Calculated properties

Within transition-state theory on r2SCAN+rVV10, a single Ru adatom on Ta(110) with In in a quarter of its top layer (remark: not checked against measurements; the added element's arrangement is assumed; the prefactor is assumed, and may be tenfold off) is found to have a rate per path of exchange with a surface atom (25 °C) of 1.6e-14 s⁻¹, a rate per path of exchange with a surface atom (100 °C) of 3e-09 s⁻¹, a rate per path of exchange with a surface atom (250 °C) of 0.0031 s⁻¹ and a rate per path of exchange with a surface atom (400 °C) of 6.7 s⁻¹.
a single Cu adatom on a pseudomorphic Cu monolayer on Mo(110) was studied in transition-state theory on RPBE with r2SCAN+rVV10's prefactor (remark: not checked against measurements; it's partly embedded in the top layer; the added element's arrangement is assumed; the prefactor is assumed, and may be tenfold off), where its rate per path of exchange with a surface atom (25 °C) equals 8.6e+07 s⁻¹, its rate per path of exchange with a surface atom (100 °C) equals 7.7e+08 s⁻¹, its rate per path of exchange with a surface atom (250 °C) equals 9.3e+09 s⁻¹ and its rate per path of exchange with a surface atom (400 °C) equals 3.7e+10 s⁻¹.
Within transition-state theory on PBEsol with r2SCAN+rVV10's prefactor, isolated Mo(ads) on biaxially strained Cu(110) (ε = −3%, compressive) (remark: not checked against measurements; the adatom is metastable, as it's lower once it enters or rearranges the surface; the adatom is partly embedded, or the surface buckles under it; the prefactor is assumed, and may be tenfold off; only a scale, as the barrier is under 3 kT) is found to have a rate per path of exchange with a surface atom (25 °C) of 1.7e+12 s⁻¹, a rate per path of exchange with a surface atom (100 °C) of 2.3e+12 s⁻¹, a rate per path of exchange with a surface atom (250 °C) of 3.3e+12 s⁻¹ and a rate per path of exchange with a surface atom (400 °C) of 4e+12 s⁻¹.
Within transition-state theory on r2SCAN+rVV10, a single Co adatom on one layer of pseudomorphic Cu on Ru(0001) (remark: not checked against measurements; a lower route may have been missed; the added element's arrangement is assumed; the prefactor is assumed, and may be tenfold off) is found to have a rate per path of exchange with a surface atom (25 °C) of 1.2e+06 s⁻¹, a rate per path of exchange with a surface atom (100 °C) of 2.2e+07 s⁻¹, a rate per path of exchange with a surface atom (250 °C) of 6.2e+08 s⁻¹ and a rate per path of exchange with a surface atom (400 °C) of 4e+09 s⁻¹.
Within transition-state theory on r2SCAN+rVV10, a single Cu adatom on the W(110) surface whose outermost layer is one-quarter Ag (remark: not checked against measurements; the added element's arrangement is assumed; the prefactor is assumed, and may be tenfold off) is found to have a rate per path of exchange with a surface atom (25 °C) of 7600 s⁻¹, a rate per path of exchange with a surface atom (100 °C) of 380000 s⁻¹, a rate per path of exchange with a surface atom (250 °C) of 3.3e+07 s⁻¹ and a rate per path of exchange with a surface atom (400 °C) of 3.9e+08 s⁻¹.
Within transition-state theory on r2SCAN+rVV10 with PBEsol's prefactor, a Rh self-adatom on Rh(111) with 25 at.% Ag in the outermost layer (remark: not checked against measurements; functionals disagree on its spin; the slab's magnetism may be an artefact; the added element's arrangement is assumed; the prefactor is assumed, and may be tenfold off) is found to have a rate per path of exchange with a surface atom (25 °C) of 5.8e-11 s⁻¹, a rate per path of exchange with a surface atom (100 °C) of 2e-06 s⁻¹, a rate per path of exchange with a surface atom (250 °C) of 0.30 s⁻¹ and a rate per path of exchange with a surface atom (400 °C) of 220 s⁻¹.
Within transition-state theory on RPBE with r2SCAN+rVV10's prefactor, an isolated Ni adatom on Al(111) (remark: the same calculation in r2SCAN+rVV10 missed its lab check on barriers; the prefactor is assumed, and may be tenfold off) is found to have a rate per path of exchange with a surface atom (25 °C) of 1.5e+08 s⁻¹, a rate per path of exchange with a surface atom (100 °C) of 1.1e+09 s⁻¹, a rate per path of exchange with a surface atom (250 °C) of 1.1e+10 s⁻¹ and a rate per path of exchange with a surface atom (400 °C) of 3.7e+10 s⁻¹.